First-principles data

crystal  symmetry  system  theory  remark  result
Nb–N bond-breaking step in wet etching of surface-oxidized niobium nitride by aqueous H2O2 (NbO(OH)2-NHNbO(OH)2 cluster, no O–O scission)  -  3 additional explicit H₂O, etchant at 1 mol L⁻¹, path starting with binding of the new group at the metal center  r2SCAN-D4/SMD//B3LYP-D4  this method missed its lab check; the change with temperature is unreliable; rough, as its top isn't a saddle; the metal has fewer neighbors than in many solids, so may react far more easily than its film; the metal may hold too few waters; ωB97M-V's barriers on metals are below measured ones; forms with a further bridge, which can be much lower, were left out  log10 of the Eyring rate constant per bond (s⁻¹) at 80 °C and 1 M etchant 6.8
aminated m-HfO2(001) with 3.8 bridging NH2/nm² and 3.8 bridging OH/nm²  -  O atom (bonded to H and C; donating an H bond to O) of intact adsorbed acetic acid, surface coverage 0.95 nm⁻²  r2SCAN ΔSCF on r2SCAN+rVV10 geometries  not checked against measurements; the surface is metastable, as it has a lower form; at best metastable, as a reacted form is lower; a bond of the surface opens  O 1s core-level shift with respect to the O atom bound to H and C in gaseous AcOH -2.82 eV; initial-state part of the O 1s shift (relative to O bonded to H and C in gaseous AcOH) -1.26 eV; final-state (screening) part of the O 1s shift (relative to O bonded to H and C in gaseous AcOH) -1.56 eV
CHC(C)C(CH3)CO on the (10-15) surface of ruthenium  -  -  RPBE//rev-vdW-DF2  the same calculation in rev-vdW-DF2 missed its lab check  formation energy E_f with respect to gaseous CH4, H2O and H2 7.20 eV
cation-substituted wurtzite AlN with 25 Mg and 25 Zr atoms per 100 cation sites and the dopants filling whole columns normal to the basal plane  -  Al24Mg12Zr12N48 periodic cell, no epitaxial constraint, relaxed lattice, free of domain walls  r2SCAN+rVV10  not checked against measurements  elastic constant C11 284 GPa; elastic constant C12 145 GPa; elastic constant C13 118 GPa; elastic constant C33 206 GPa; elastic constant C44 101 GPa
AlN (aluminum nitride)  P63mc  ordered substitutional alloy with Si occupying 1/8 of the N sites, B4 parent lattice, cell formula Al8N7Si, cell symmetry P3m1, total charge 0, shear plane (10-10), shear direction [-12-10], all other stresses zero  RPBE  -  Cauchy shear stress τ under 1.4% shear deformation 0.44 GPa; Cauchy shear stress τ under 3.5% shear deformation 1.31 GPa; Cauchy shear stress τ under 7% shear deformation 3.24 GPa; Cauchy shear stress τ under 10.5% shear deformation 5.37 GPa; Cauchy shear stress τ under 14% shear deformation 7.50 GPa; Cauchy shear stress τ under 17.5% shear deformation 9.23 GPa
amorphous In-Ga-Zn oxide (In:Ga:Zn = 10:1:1)  -  O atom (bonded to 4 In; 2.93 Å from the defect) at an O vacancy holding one H (charge +1; as H on metal; the missing O was bonded to 3 In; nearest metals In at 1.9 Å, In at 2.2 Å, In at 2.8 Å, In at 3.3 Å and In at 3.6 Å)  LAK on r2SCAN geometries  such values missed their lab check; a learned potential made the glass  ¹⁷O C_Q 2.88 MHz
an O vacancy with added 2 H near the interface of amorphous Al2O3 on bixbyite In2O3(001)  -  0.1 Å into the amorphous Al2O3 from interface 1  HSE  one site in one model; a nearby site is lower; a lower state of another sort isn't counted; a lower structure may be missing; the passivant doesn't stay bonded at the defect; the defect moves or rebonds away from this site; includes a wider rearrangement of the stack; an unsure charge correction; not checked against measurements  binding energy (positive if bound) relative to 2 separate atoms of interstitial H 4.9 Å into the amorphous Al2O3 (Fermi level at the VBM of bixbyite In2O3) 0.99 eV; binding energy (positive if bound) relative to 2 separate atoms of interstitial H 4.9 Å into the amorphous Al2O3 (Fermi level at the CBM of bixbyite In2O3) 0.99 eV
otherwise hydrogen-saturated 2×1 silicon (001) surface  -  band of the bend of GeH bonded to Ge and two Si (2 modes per cell) at the reacting site after the step AsH3(g) → AsH2* + H* (at the two atoms of one dimer (bare Ge and bare Ge)), supercell cross-section 2.4 nm²  GGA-PBEsol  the product may have lower forms  intensity-weighted centroid of the harmonic frequencies 539 cm⁻¹
H + Sr system (two neutral atoms in free space)  -  lowest electronic state found, relative to the separated-atom limit  scalar-relativistic Hartree-Fock  not checked against measurements  interaction energy at a separation of 0.25 Å 503.2 eV; interaction energy at a separation of 0.3 Å 345.4 eV; interaction energy at a separation of 0.35 Å 250.5 eV; interaction energy at a separation of 0.4 Å 187.7 eV; interaction energy at a separation of 0.45 Å 143.2 eV; interaction energy at a separation of 0.5 Å 110.4 eV
dissociation of adsorbed CCCH2O into adsorbed CCCHO and H on Cu(111)  -  -  harmonic transition-state theory on RPBE//rev-vdW-DF2  -  log10(kf/s⁻¹) at 200 °C 3.1; log10(kf/s⁻¹) at 300 °C 4.9; log10(kf/s⁻¹) at 400 °C 6.2; log10(k_rev/s⁻¹) at 300 °C, per site at unit coverages 3.7
NiGe2 (nickel germanide)  Cmce  r2SCAN-optimized geometry, lattice parameters a > b > c  r2SCAN + spin-orbit coupling  -  resistivity–mean free path product for transport along a, constant-λ approximation 20.8 ×10⁻¹⁶ Ω m²; resistivity–mean free path product for transport along b, constant-λ approximation 10.5 ×10⁻¹⁶ Ω m²; ρλ along the c axis at constant λ 10.4 ×10⁻¹⁶ Ω m²; resistivity times electron mean free path (same λ for all states, from the directional mean of the conductivity) 12.5 ×10⁻¹⁶ Ω m²
a Si dangling bond (backed by two Si and one O) near the interface of La-doped HfO2/SiO2 on Si(001)  -  0.4 Å into the Si from interface 4, the lower (001) face of Si against SiO2, total charge 0, reaction: Si• + H2 → Si-H + H  RPBE  one path at one site in one model; the released atom ends up bonded, not free; the same calculation in HSE06 missed its lab check  initial-state energy, EIS, with the lone neutral dangling bond and H2 in the gas phase as the energy zero 0.11 eV; ΔETS vs. DB⁰ + H2(g) 1.30 eV; FS energy referenced to the separated reactants, neutral dangling bond and gas-phase H2 0.02 eV; asymptotic reaction energy (separated reactants to separated products) 1.07 eV
surface dissociation step CH2* + * → CH* + H* on Al/Rh-terminated RhAl(110)  -  -  optB88-vdW//rev-vdW-DF2  the same calculation in rev-vdW-DF2 missed its lab check  barrier height from the adsorbed reactant to the transition state 0.65 eV
hydrogen-occupied oxygen vacancy (one H) in a-In-Ga-Zn-O, metal atomic ratio In:Ga:Zn = 3:1:1  -  -  HSE  a learned potential made the glass; not checked against measurements; the RPA puts such levels lower in energy; leaves out sites that trap nothing; some of its traps are shallow in r2SCAN, and may ionise in a larger cell  spread (1σ) of the +1/-1 defect transition level over sites 0.34 eV; standard deviation of the (+1/-1) charge transition level over sites, after any downhill hop in each charge state 0.30 eV
SiH(NMe2)3 adsorbed on bare θ-TaN(0001), ending in Ta  -  adsorbed as the whole molecule, 1.12 per square nanometre  rev-vdW-DF2  the same calculation in r2SCAN+rVV10 missed its lab check; the surface is metastable, as it has a lower form; at best metastable, as a reacted form is lower in r2SCAN+rVV10  adsorption energy E_ads (negative = exothermic) -2.10 eV
amorphous InGaZnO_x (In/Ga/Zn molar ratio 1/1/2)  -  In atom (bonded to 5 O; 3.95 Å from the defect) at interstitial H (charge -1; as a hydroxyl; nearest metals Zn at 2.3 Å, Zn at 2.4 Å, In at 2.5 Å, Ga at 2.6 Å and Ga at 2.8 Å)  HSE06 on r2SCAN geometries  such values missed their lab check, which had only other elements; a learned potential made the glass; it may ionize in a larger cell; metals trap two of the electrons, and in HSE06 such forms are almost never as stable as charge +1; the sign means little, as η is near 1  ¹¹⁵In quadrupolar coupling constant C_Q -141 MHz
amorphous In-Ga-Zn oxide (In:Ga:Zn = 2:1:2)  -  O atom (bonded to 2 In, 1 Ga and 1 Zn; 2.83 Å from the defect) at interstitial H (charge +1; as a hydroxyl; nearest metals In at 2.5 Å, Ga at 2.7 Å, In at 2.7 Å, In at 2.9 Å and Ga at 2.9 Å)  r²SCAN  not checked against measurements; a learned potential made the glass; without the cell's charged background, about 0.2 eV higher per unit of positive charge; with the core hole its sign may differ  ΔEB(O 1s, initial state) with respect to the pristine-film O average 0.26 eV; initial-state oxygen 1s core-electron binding energy minus that of the same atom without the defect 0.02 eV
the gas-phase dissociation Sc(NH2)3 → Sc(NH2)2 + NH2  -  -  CCSD(T)//ωB97X-D3(BJ)  not checked against measurements  bond dissociation energy at 0 K 4.44 eV
180° domain wall on (010) in polar orthorhombic (Pca21) ZrO2  -  with the tetragonal pattern reversed and the polar layers shifted by half a cell, strained across the polar axis by 0% along a and +1.5% along b  r²SCAN  not checked against measurements  domain wall energy 225.2 mJ/m²; barrier for the whole wall to move one step, with oxygen staying in its cation tetrahedron 437.2 mJ/m²; polarization discontinuity across the wall, O retained in its cation tetrahedron 97.7 μC/cm²
I⁻ production by DEA to gas-phase SnOI with SnO as the neutral fragment  -  -  PBE0-D3(BJ)//ωB97X-D3(BJ)  not checked against measurements  reaction threshold energy from thermochemistry at 0 K -1.96 eV
bare Mo(110)  -  F atom (in C4F4; bonded to C, and to Mo of the surface; one of 2 alike) of reacted hexafluorobutadiene (split into C4F4 (on Mo) and 2 × F (on Mo)), coverage 0.89 per nm²  RPBE ΔSCF on r2SCAN+rVV10 geometries  not checked against measurements; other products may be lower  F 1s XPS chemical shift from F in the 1.31 Å F–C bond of gas-phase C4F6 (work function of the adsorbate-free surface added) -4.90 eV
amorphous InGaZnO_x (In/Ga/Zn molar ratio 1/1/4)  -  Zn atom (bonded to 4 O; 3.80 Å from the defect) at an O vacancy (charge 0; the missing O was bonded to 4 Zn; nearest metals Zn at 1.7 Å, Zn at 1.9 Å, Zn at 1.9 Å, Zn at 3.0 Å and In at 3.4 Å)  HSE06 on r2SCAN geometries  such values missed their lab check; a learned potential made the glass  QCC C_Q for Zn-67 -23.1 MHz
Cl interstitial defect in amorphous InGaZnO4  -  site where the -1 charge state is a chloride anion, Cl coordinated to three In atoms at 2.57, 2.81 and 2.93 Å, EF at the conduction band edge, with respect to 1/2 Cl2  r²SCAN  a learned potential made the glass; not checked against measurements; one site in one model; includes a lasting rearrangement of the glass  formation energy in charge state -1 -1.25 eV
OH(a) → H(a) + O(a) dissociation step on the W(110) facet  -  -  rev-vdW-DF2  this method missed its lab check  barrier height from the adsorbed reactant to the transition state 0.54 eV